Compound  Theory  Remark  Result
Na$_{4}$OI$_{2}$ (001) on top of AuBr (001)  r2SCAN+rVV10  -  work of separation 0.158 J/m²; shortest distance across 3.51 Å; interface dipole -0.0587 eV
SiS$_{2}$ (010) on top of Sr$_{2}$Ta$_{2}$O$_{7}$ (010)  r2SCAN+rVV10  -  work of separation 0.313 J/m²; shortest distance across 3.16 Å; interface dipole -0.226 eV
P63/mmc MoTe2(0001) on R-3m RbLuS2(0001)  r2SCAN+rVV10  -  work of separation 0.260 J/m²; shortest distance across 3.63 Å; interface dipole 2.54 eV
CaWO$_{4}$ (001) on top of Si$_{3}$Ge (112) [diamond structure (110)]  r2SCAN+rVV10  -  work of separation 0.582 J/m²; shortest distance across 1.75 Å; interface dipole -1.31 eV
Bi$_{2}$GeO$_{5}$ (110) on top of ZnGeAs$_{2}$ (110)  r2SCAN+rVV10  -  work of separation 1.01 J/m²; shortest distance across 1.80 Å; interface dipole -2.07 eV
Pt (111) on top of TaSb$_{2}$ (20$\bar{1}$)  r2SCAN+rVV10  -  work of separation 3.00 J/m²; shortest distance across 2.53 Å; contact potential 0.966 eV
SnO (001) on top of Ba$_{3}$V$_{2}$O$_{8}$ (01$\bar{1}$2)  r2SCAN+rVV10  -  work of separation 0.312 J/m²; shortest distance across 2.91 Å; interface dipole 0.662 eV
AlAs (110) on top of LuN (100)  r2SCAN+rVV10  -  work of separation 0.799 J/m²; shortest distance across 1.95 Å; interface dipole 2.13 eV
MoO$_{3}$ (100) on top of Bi$_{2}$Te$_{3}$ (0001)  r2SCAN+rVV10  -  work of separation 0.263 J/m²; shortest distance across 3.28 Å; interface dipole 1.63 eV
InGaSb$_{2}$ (100) [zincblende (110)] on top of hexagonal BN (0001)  r2SCAN+rVV10  -  work of separation 0.234 J/m²; shortest distance across 3.63 Å; interface dipole 0.223 eV
Fm-3m Co(111) on F-43m InSb(110)  r2SCAN+rVV10  this method failed a lab check: work of separation  work of separation 1.84 J/m²
K (100) on top of MgO (100)  r2SCAN+rVV10  this method failed a lab check: work of separation  work of separation 0.200 J/m²